Computed values

r2SCAN meta-GGA run on threefold-coordinated Si atom with one dangling bond and three O neighbours, near the interface between SiO₂ and Si₀.₇₅Ge₀.₂₅(001) strained to the Si lattice, 3.6 Å into the amorphous SiO2 from interface 2, total charge 0, reaction: Si-H + HCl → Si-Cl + H2 (remark: one path at one site in one model; not checked against measurements) finished: E_IS − [E(neutral passivated site) + E(HCl, gas)] = -0.07 eV, energy of the activated complex (ref. charge-neutral passivated site alone and free HCl) = 1.49 eV, FS energy vs. lone neutral passivated center and HCl(g) = -0.58 eV, reaction energy referenced to isolated reactants, with the products fully separated = -0.87 eV